Simulation summary

At the DFT (PBE) level, HfZr$_3$O$_8$ in Amm2, No. 38 (+0.75% biaxial strain in the (001) plane) (remark: doubtful) shows a directional harmonic mean hole mass ⟨1/m$_h$*⟩⁻¹ of 1.536 m_0. At the PBE+D3(BJ) level, PtVSe4 in C2/m (+2.4% biaxial strain in the (100) plane) shows an a of 12.23 Å, a length of lattice vector b of 3.641 Å, a c-axis lattice parameter of 6.448 Å, a density of 7.611 g/cm^3, a mean nearest-neighbour (NN) spacing of 2.525 Å and a shortest Pt nearest-neighbour distance of 2.528 Å. At the r2SCAN meta-GGA level, RhNi in R$\bar{3}$m, No. 166 shows a magnetization M of 0.77 μB/atom. At the SevenNet-l3i5 (machine-learned potential) level, Ge3C2Si in P63/mmc shows a B$_0$ of 124 GPa. At the DFT (PBE) level, NaCl-type indium phosphide shows a density of states within about 0.2 eV of the Fermi energy of 0.521 states/eV per atom and a Fermi velocity averaged over the Fermi surface of 7.295 10⁵ m/s. At the MACE-MPA-0+D3(BJ) (machine-learned potential) level, In$_2$GaAlO$_6$ in Cm, No. 8 (-3% biaxial strain in the (001) plane) shows a mean atomic volume of 11.3 A^3/atom. According to DFT (PBEsol), C14 HfAl$_2$ (+0.8% biaxial strain in the (0001) plane) has a lattice strain Δd/d$_0$ of the (0001) planes of -0.422 %. At the PET-OMat-S (machine-learned potential) level, MoAl2 in I4/mmm (remark: without LO-TO splitting) shows a highest optical phonon frequency at Γ of 335 1/cm.